First-principles data

compound  space group  case  functional  remark  result
MoSe  C2/m  -  r2SCAN+rVV10  -  magnetization M 0.00 μB per atom
La5Cr5O14  C2/c  -  r2SCAN+U  -  magnetization M 0.00 μB per atom
Al2GeO5  C2/c  -  r2SCAN meta-GGA  -  shear modulus 138 GPa; Young's modulus E 347 GPa
CaCu3Tc4O12  Im-3  -  r2SCAN+U+rVV10  -  stabilization energy of the most stable spin configuration found, collinear or not, relative to the trial's own configuration 11.2 meV per magnetic atom; stabilisation energy of non-collinear magnetic order at fixed crystal structure 15.3 meV per magnetic atom; energy gain of noncollinear order over the lowest collinear state 11.2 meV per magnetic atom; energy gain of noncoplanar order over the lowest coplanar or collinear state 0.0 meV per magnetic atom; net magnetization after relaxing the spin orientations 0.09 T; net magnetization per magnetic atom after relaxation of the spin directions 0.23 μ_B
ScSbS3  C2/m  -  r2SCAN+rVV10  -  V/N 23.6 Å^3/atom
Pd15Si8  P63/m  no spin  r2SCAN meta-GGA  -  V/N 14.1 Å^3/atom
ordered ZnSe0.5S0.5  Pca2_1  -  HSE06, with r2SCAN's spin-orbit correction  -  calculated bandgap of the PV cell absorber 2.87 eV
Tl2Mg3PdO8  R-3m  -  HSE06 hybrid DFT  -  calculated bandgap energy 2.69 eV
LiMnTaS3  P3m1  -  r2SCAN meta-GGA  -  magnetization M 0.00 μB per atom
Ta2VFe2CoSb3  P3m1  -  r2SCAN meta-GGA  -  volumetric mass density 10.31 g cm⁻³; signed distance to the hull of all other phases (positive above) 52 meV/atom; E_coh 4.88 eV atom⁻¹; DOS at EF 0.54 per eV per atom
MgGa2SiAs4  P-42m  -  r2SCAN+rVV10  -  volumetric mass density 4.46 g cm⁻³; signed distance to the hull of all other phases (positive above) 61 meV/atom; E_coh 3.48 eV atom⁻¹
Ti5Co2NiC5  Pmma  -  GGA-PBEsol  the magnetic order is undecided  magnetization M 0.28 μB per atom
Sr5GeSb2  Pnma  -  G0W0 with spin-orbit coupling  -  calculated bandgap energy 0.98 eV
MnIr2Ga2  P-3m1  -  r2SCAN meta-GGA  -  magnetization M 0.00 μB per atom
VCoRhSn  F-43m  -  r2SCAN meta-GGA  -  shear modulus 62 GPa; Young's modulus E 167 GPa
LiSr4CuNi2N4  Fmmm  -  r2SCAN meta-GGA  -  formation energy -0.63 eV atom⁻¹
Ni2ZrS4  I4_1/a  -  r2SCAN+rVV10  -  formation energy -1.02 eV atom⁻¹
calcite-type ScBO3  R-3c  -  r2SCAN meta-GGA  -  magnetization M 0.00 μB per atom
SrRhN4  Fmmm  -  r2SCAN meta-GGA  -  magnetization M 0.00 μB per atom
Be3Zn3P4  P-43m  (210) surface  r2SCAN meta-GGA  perhaps lowered by a distortion  surface energy per unit area 0.06 J m⁻²
VWSn2  Pmma  -  r2SCAN meta-GGA  the magnetic order is undecided  max. atomic moment 1.52 μ_B; saturation magnetic polarisation Js 0.00 T; Fermi-level spin polarization magnitude 0.00 %
FeNiSi  Pnma  -  GGA-PBEsol  -  incompressibility 227 GPa
Li2TlBi  P6_3/mmc  -  HSE06 with spin-orbit coupling  -  Eg (HSE06+SOC) 0.00 eV; signed inversion gap at the HSE06 level (positive if normal, negative if inverted) -0.47 eV
SrO2  P1  -  a fit to the RPA's screening (on r2SCAN's bands)  -  screening wavenumber 1.37 Å⁻¹